Simulation summary

In3Te4 [R-3m], Ti substitutional on In (site 2 of 2), 1 in 12
functional: PET-OMAD-S (machine-learned potential)
remark: doubtful: it includes the strain energy of another functional's geometry
substitutional energy: -0.75 eV

TaNb4 [I4/m]
functional: r2SCAN+D3(BJ)-ATM
volume per atom: 17.8 Å³ per atom